Computed values

La3RuI3 (P21/m, no. 11), r2SCAN structure, axes b < a < c by r2SCAN + Boltzmann transport with a constant relaxation time (remark: this method missed its lab check on Hall coefficients for a constant mean free path; without dispersion, so weakly bound layers or chains may lie too far apart; its Fermi surface is small, so slight doping could change this greatly; it has a gap, or nearly one, in some functional, so may be no metal; so anisotropic that a polycrystal's value can lie far from the mean) -> direction-averaged ordinary low-field Hall coefficient R_H at 295 K (negative for electrons) 324 ×10⁻¹⁰ m³/C
gaseous Hacnac, name: 4-methylamino-3-penten-2-one by r2SCAN-D4//ωB97X-D3(BJ) (remark: this method's mean absolute error is over its lab check's limit) -> first vertical ionization energy 7.70 eV
low-density amorphous InGaZnO4 (4.75 g/cm³), In atom (with a share of the trapped electrons; neighbours O at 2.11, 2.18, 2.19 and 2.39 Å; nearest metal In at 2.72 Å; 3.56 Å from the defect) at interstitial H (charge -1; as a hydroxyl; nearest metals Ga at 2.4 Å, Zn at 2.6 Å, In at 2.8 Å, Zn at 3.3 Å and Zn at 3.4 Å) by r²SCAN (remark: a learned potential made the glass; metals trap two of the electrons, and in HSE06 such forms are almost never as stable as charge +1; includes a lasting rearrangement of the glass) -> s-electron gain inside the atomic sphere vs. the same atom with no defect 0.14
gas-phase dissociative electron attachment e⁻ + Si(vinyl)F → Si(vinyl) + F⁻ by PBE0-D3(BJ)//ωB97X-D3(BJ) (remark: not checked against measurements) -> thermochemical reaction threshold ΔE(0 K) 2.83 eV